At the r2SCAN meta-GGA level, NbVSi4 in P2 shows a magnetic moment per atom of 0.00 μB/atom.